First-principles data

- adsorbed SiH$_{2}$I$_{2}$ on bare Al(111), non-dissociative adsorption, θ = 0.91 nm⁻²: r2SCAN+rVV10 min. d(I–Al), adsorbate I to surface Al 2.75 Å, min. d(Si–Al), adsorbate Si to surface Al 2.52 Å, largest I-Si bond length change, adsorbed minus free molecule 0.428 Å, largest Si-H bond length change, adsorbed minus free molecule 0.010 Å